DFT results

Compound & System & Theory & Remark & Result \\
\hline
bare Mo(110) & reaction [C4H10N]* + MoCl5 → Cl* + [C4H10N]MoCl4 at a full inhibitor layer of butylamine (bound by BuNH2 → C4H10N* + ½ H2; 5.9 per nm²), 1.54 nm² cell & optB88-vdW//r²SCAN+rVV10 & not checked against measurements & ΔE, separated reactants → adsorbed products -0.78 eV; reaction energy to the fully separated products, referenced to the separated reactants 0.22 eV \\
H-transfer step from adsorbed (CH3)2NNH2 to the Ru(0001) surface, (CH3)2NNH2* → CH3N(CH2)NH2* + H* & - & optB88-vdW//rev-vdW-DF2 & not checked against measurements & energy change of the surface reaction, each species adsorbed on its own -0.39 eV \\
a-SiO2 surface, OH coverage 4.1 nm⁻² & reaction O-H* + O-SiMe2(NMe2)* → (O)2SiMe2* + HNMe2 (later ligand exchange; following O-H* + SiMe2(NMe2)2 → O-SiMe2(NMe2)* + HNMe2; the grafted Si is bonded to one O of the surface), 1.45 nm² simulation cell & ωB97M-V//r²SCAN+rVV10 & not checked against measurements; one patch of a glass that a learned potential made & reaction energy with products at infinite separation 0.21 eV; reaction energy to the adsorbed products, before desorption -0.18 eV; desorption energy E_des (gaseous product) 0.38 eV \\
CH3CO(ads) → CH3C(ads) + O(ads) on Rh(111) with a preadsorbed CH3C density of 6.0 nm⁻² & periodic surface cell of 1.01 square nanometres & rev-vdW-DF2 & not checked against measurements & energy change of the surface reaction, each species adsorbed on its own 0.02 eV \\
WO(CH3)F3* → WOF3* + CH3* on W(110) & - & RPBE//rev-vdW-DF2 & this method puts whole depositions too far uphill & energy change of the surface reaction, each species adsorbed on its own -1.25 eV \\
the reaction SiHOC(CF3)(CHC(CF3)(O))* → SiOC(CF3)(CHC(CF3)(O))* + H* on Ir(211) & - & RPBE//rev-vdW-DF2 & not checked against measurements & energy change of the surface reaction, each species adsorbed on its own -1.21 eV \\